First-principles data

Formula & Case & Method & Remark & Passivation reaction energy (negative if exothermic) exchanging atoms with O2 molecules and H2 molecules (Fermi level at mid-gap of 4H-SiC) [eV] & Passivation reaction energy (negative if exothermic) from H2O, releasing 1/2 H2 (Fermi level at mid-gap of 4H-SiC) [eV] \\
\hline
C dangling bond (backed by three Si, a C adatom over a second-layer C) with added OH near the interface of SiO2 on the polar faces of 4H-SiC & depth 0.4 Å in a-SiO$_2$ from interface 1, on Si-face 4H-SiC (0001) & HSE06 & one site in one model; the site was built around H, so may be tight; a lower structure may be missing; its depth differs with its charge; not checked against measurements & -2.86 & -0.24 \\